With HSE06, we obtain for Si5Ge6C [Pm] (under an applied pressure of 3 GPa) a computed energy band gap of 0.00 eV.
With GW (G₀W₀@HSE06), we obtain for ScAlTe3 [Cmc21] a computed energy band gap of 1.87 eV.
Calculations on CdAsP [I212121] with HSE06 yield a computed energy band gap of 1.16 eV.
With r2SCAN, we obtain for SrCF [C2/m] a computed energy band gap of 3.93 eV.